Relaxed structures from a DFT study of GaSb (F-43m); in uniaxial strain normal to (100)

They can include metastable forms, forms that only their symmetry keeps from distorting, and reference structures, such as a clean host or a free molecule. Many lattices were held, and may come from another functional.

The crystal (GaSb), relaxed in r2SCAN with its uniaxial tensile strain held at 1.2% and no other strain:
{"group": "I-4m2", "cell": {"a": 4.338, "c": 6.209}, "sites": [["Ga", "2a", 0, 0, 0], ["Sb", "2d", 0, 0.5, 0.75]]}

The crystal (GaSb), relaxed in r2SCAN with its uniaxial tensile strain held at 3% and no other strain:
{"group": "I-4m2", "cell": {"a": 4.338, "c": 6.319}, "sites": [["Ga", "2a", 0, 0, 0], ["Sb", "2d", 0, 0.5, 0.75]]}

The crystal (GaSb), relaxed in r2SCAN with its uniaxial tensile strain held at 6% and no other strain:
{"group": "I-4m2", "cell": {"a": 4.338, "c": 6.503}, "sites": [["Ga", "2a", 0, 0, 0], ["Sb", "2d", 0, 0.5, 0.75]]}

The crystal (GaSb), relaxed in r2SCAN with its uniaxial tensile strain held at 9% and no other strain:
{"group": "I-4m2", "cell": {"a": 4.338, "c": 6.687}, "sites": [["Ga", "2a", 0, 0, 0], ["Sb", "2d", 0, 0.5, 0.75]]}

The crystal (GaSb), relaxed in r2SCAN with its uniaxial tensile strain held at 12% and no other strain:
{"group": "I-4m2", "cell": {"a": 4.338, "c": 6.871}, "sites": [["Ga", "2a", 0, 0, 0], ["Sb", "2d", 0, 0.5, 0.75]]}

The crystal (GaSb), relaxed in r2SCAN with its uniaxial tensile strain held at 15% and no other strain:
{"group": "I-4m2", "cell": {"a": 4.338, "c": 7.056}, "sites": [["Ga", "2a", 0, 0, 0], ["Sb", "2d", 0, 0.5, 0.75]]}

The crystal (GaSb), relaxed in r2SCAN with its uniaxial tensile strain held at 18% and no other strain:
{"group": "I-4m2", "cell": {"a": 4.338, "c": 7.24}, "sites": [["Ga", "2a", 0, 0, 0], ["Sb", "2d", 0, 0.5, 0.75]]}

The crystal (GaSb), relaxed in r2SCAN with its uniaxial tensile strain held at 21% and no other strain:
{"group": "I-4m2", "cell": {"a": 4.338, "c": 7.424}, "sites": [["Ga", "2a", 0, 0, 0], ["Sb", "2d", 0, 0.5, 0.75]]}

The crystal (GaSb), relaxed in r2SCAN with its uniaxial tensile strain held at 24% and no other strain:
{"group": "I-4m2", "cell": {"a": 4.338, "c": 7.608}, "sites": [["Ga", "2a", 0, 0, 0], ["Sb", "2d", 0, 0.5, 0.75]]}

The crystal (GaSb), relaxed in r2SCAN with its uniaxial tensile strain held at 27% and no other strain:
{"group": "I-4m2", "cell": {"a": 4.338, "c": 7.792}, "sites": [["Ga", "2a", 0, 0, 0], ["Sb", "2d", 0, 0.5, 0.75]]}

The crystal (GaSb), relaxed in r2SCAN with its uniaxial tensile strain held at 30% and no other strain:
{"group": "I-4m2", "cell": {"a": 4.338, "c": 7.976}, "sites": [["Ga", "2a", 0, 0, 0], ["Sb", "2d", 0, 0.5, 0.75]]}

The crystal (GaSb), relaxed in r2SCAN with its uniaxial tensile strain held at 33% and no other strain:
{"group": "I-4m2", "cell": {"a": 4.338, "c": 8.16}, "sites": [["Ga", "2a", 0, 0, 0], ["Sb", "2d", 0, 0.5, 0.75]]}

The crystal (GaSb), relaxed in r2SCAN with its uniaxial tensile strain held at 36% and no other strain:
{"group": "I-4m2", "cell": {"a": 4.338, "c": 8.344}, "sites": [["Ga", "2a", 0, 0, 0], ["Sb", "2d", 0, 0.5, 0.75]]}

The crystal (GaSb), relaxed in r2SCAN with its uniaxial tensile strain held at 39% and no other strain:
{"group": "I-4m2", "cell": {"a": 4.338, "c": 8.528}, "sites": [["Ga", "2a", 0, 0, 0], ["Sb", "2d", 0, 0.5, 0.75]]}

The crystal (GaSb), relaxed in r2SCAN with its uniaxial tensile strain held at 42% and no other strain:
{"group": "I-4m2", "cell": {"a": 4.338, "c": 8.712}, "sites": [["Ga", "2a", 0, 0, 0], ["Sb", "2d", 0, 0.5, 0.75]]}

The crystal (GaSb), relaxed in PBEsol with its uniaxial tensile strain held at 1.2% and no other strain:
{"group": "I-4m2", "cell": {"a": 4.322, "c": 6.186}, "sites": [["Ga", "2a", 0, 0, 0], ["Sb", "2d", 0, 0.5, 0.75]]}

The crystal (GaSb), relaxed in PBEsol with its uniaxial tensile strain held at 3% and no other strain:
{"group": "I-4m2", "cell": {"a": 4.322, "c": 6.296}, "sites": [["Ga", "2a", 0, 0, 0], ["Sb", "2d", 0, 0.5, 0.75]]}

The crystal (GaSb), relaxed in PBEsol with its uniaxial tensile strain held at 6% and no other strain:
{"group": "I-4m2", "cell": {"a": 4.322, "c": 6.479}, "sites": [["Ga", "2a", 0, 0, 0], ["Sb", "2d", 0, 0.5, 0.75]]}

The crystal (GaSb), relaxed in PBEsol with its uniaxial tensile strain held at 9% and no other strain:
{"group": "I-4m2", "cell": {"a": 4.322, "c": 6.663}, "sites": [["Ga", "2a", 0, 0, 0], ["Sb", "2d", 0, 0.5, 0.75]]}

The crystal (GaSb), relaxed in PBEsol with its uniaxial tensile strain held at 12% and no other strain:
{"group": "I-4m2", "cell": {"a": 4.322, "c": 6.846}, "sites": [["Ga", "2a", 0, 0, 0], ["Sb", "2d", 0, 0.5, 0.75]]}

The crystal (GaSb), relaxed in PBEsol with its uniaxial tensile strain held at 15% and no other strain:
{"group": "I-4m2", "cell": {"a": 4.322, "c": 7.03}, "sites": [["Ga", "2a", 0, 0, 0], ["Sb", "2d", 0, 0.5, 0.75]]}

The crystal (GaSb), relaxed in PBEsol with its uniaxial tensile strain held at 18% and no other strain:
{"group": "I-4m2", "cell": {"a": 4.322, "c": 7.213}, "sites": [["Ga", "2a", 0, 0, 0], ["Sb", "2d", 0, 0.5, 0.75]]}

The crystal (GaSb), relaxed in PBEsol with its uniaxial tensile strain held at 21% and no other strain:
{"group": "I-4m2", "cell": {"a": 4.322, "c": 7.396}, "sites": [["Ga", "2a", 0, 0, 0], ["Sb", "2d", 0, 0.5, 0.75]]}

The crystal (GaSb), relaxed in PBEsol with its uniaxial tensile strain held at 24% and no other strain:
{"group": "I-4m2", "cell": {"a": 4.322, "c": 7.58}, "sites": [["Ga", "2a", 0, 0, 0], ["Sb", "2d", 0, 0.5, 0.75]]}

The crystal (GaSb), relaxed in PBEsol with its uniaxial tensile strain held at 27% and no other strain:
{"group": "I-4m2", "cell": {"a": 4.322, "c": 7.763}, "sites": [["Ga", "2a", 0, 0, 0], ["Sb", "2d", 0, 0.5, 0.75]]}

The crystal (GaSb), relaxed in PBEsol with its uniaxial tensile strain held at 30% and no other strain:
{"group": "I-4m2", "cell": {"a": 4.322, "c": 7.946}, "sites": [["Ga", "2a", 0, 0, 0], ["Sb", "2d", 0, 0.5, 0.75]]}

The crystal (GaSb), relaxed in PBEsol with its uniaxial tensile strain held at 33% and no other strain:
{"group": "I-4m2", "cell": {"a": 4.322, "c": 8.13}, "sites": [["Ga", "2a", 0, 0, 0], ["Sb", "2d", 0, 0.5, 0.75]]}

The crystal (GaSb), relaxed in PBEsol with its uniaxial tensile strain held at 36% and no other strain:
{"group": "I-4m2", "cell": {"a": 4.322, "c": 8.313}, "sites": [["Ga", "2a", 0, 0, 0], ["Sb", "2d", 0, 0.5, 0.75]]}

The crystal (GaSb), relaxed in PBEsol with its uniaxial tensile strain held at 39% and no other strain:
{"group": "I-4m2", "cell": {"a": 4.322, "c": 8.497}, "sites": [["Ga", "2a", 0, 0, 0], ["Sb", "2d", 0, 0.5, 0.75]]}

The crystal (GaSb), relaxed in RPBE with its uniaxial tensile strain held at 1.2% and no other strain:
{"group": "I-4m2", "cell": {"a": 4.443, "c": 6.359}, "sites": [["Ga", "2a", 0, 0, 0], ["Sb", "2d", 0, 0.5, 0.75]]}

The crystal (GaSb), relaxed in RPBE with its uniaxial tensile strain held at 3% and no other strain:
{"group": "I-4m2", "cell": {"a": 4.443, "c": 6.472}, "sites": [["Ga", "2a", 0, 0, 0], ["Sb", "2d", 0, 0.5, 0.75]]}

The crystal (GaSb), relaxed in RPBE with its uniaxial tensile strain held at 6% and no other strain:
{"group": "I-4m2", "cell": {"a": 4.443, "c": 6.66}, "sites": [["Ga", "2a", 0, 0, 0], ["Sb", "2d", 0, 0.5, 0.75]]}

The crystal (GaSb), relaxed in RPBE with its uniaxial tensile strain held at 9% and no other strain:
{"group": "I-4m2", "cell": {"a": 4.443, "c": 6.849}, "sites": [["Ga", "2a", 0, 0, 0], ["Sb", "2d", 0, 0.5, 0.75]]}

The crystal (GaSb), relaxed in RPBE with its uniaxial tensile strain held at 12% and no other strain:
{"group": "I-4m2", "cell": {"a": 4.443, "c": 7.037}, "sites": [["Ga", "2a", 0, 0, 0], ["Sb", "2d", 0, 0.5, 0.75]]}

The crystal (GaSb), relaxed in RPBE with its uniaxial tensile strain held at 15% and no other strain:
{"group": "I-4m2", "cell": {"a": 4.443, "c": 7.226}, "sites": [["Ga", "2a", 0, 0, 0], ["Sb", "2d", 0, 0.5, 0.75]]}

The crystal (GaSb), relaxed in RPBE with its uniaxial tensile strain held at 18% and no other strain:
{"group": "I-4m2", "cell": {"a": 4.443, "c": 7.414}, "sites": [["Ga", "2a", 0, 0, 0], ["Sb", "2d", 0, 0.5, 0.75]]}

The crystal (GaSb), relaxed in RPBE with its uniaxial tensile strain held at 21% and no other strain:
{"group": "I-4m2", "cell": {"a": 4.443, "c": 7.603}, "sites": [["Ga", "2a", 0, 0, 0], ["Sb", "2d", 0, 0.5, 0.75]]}

The crystal (GaSb), relaxed in RPBE with its uniaxial tensile strain held at 24% and no other strain:
{"group": "I-4m2", "cell": {"a": 4.443, "c": 7.791}, "sites": [["Ga", "2a", 0, 0, 0], ["Sb", "2d", 0, 0.5, 0.75]]}

The crystal (GaSb), relaxed in RPBE with its uniaxial tensile strain held at 27% and no other strain:
{"group": "I-4m2", "cell": {"a": 4.443, "c": 7.98}, "sites": [["Ga", "2a", 0, 0, 0], ["Sb", "2d", 0, 0.5, 0.75]]}

The crystal (GaSb), relaxed in RPBE with its uniaxial tensile strain held at 30% and no other strain:
{"group": "I-4m2", "cell": {"a": 4.443, "c": 8.168}, "sites": [["Ga", "2a", 0, 0, 0], ["Sb", "2d", 0, 0.5, 0.75]]}

The crystal (GaSb), relaxed in RPBE with its uniaxial tensile strain held at 33% and no other strain:
{"group": "I-4m2", "cell": {"a": 4.443, "c": 8.357}, "sites": [["Ga", "2a", 0, 0, 0], ["Sb", "2d", 0, 0.5, 0.75]]}

The crystal (GaSb), relaxed in RPBE with its uniaxial tensile strain held at 36% and no other strain:
{"group": "I-4m2", "cell": {"a": 4.443, "c": 8.545}, "sites": [["Ga", "2a", 0, 0, 0], ["Sb", "2d", 0, 0.5, 0.75]]}

The crystal (GaSb), relaxed in RPBE with its uniaxial tensile strain held at 39% and no other strain:
{"group": "I-4m2", "cell": {"a": 4.443, "c": 8.734}, "sites": [["Ga", "2a", 0, 0, 0], ["Sb", "2d", 0, 0.5, 0.75]]}
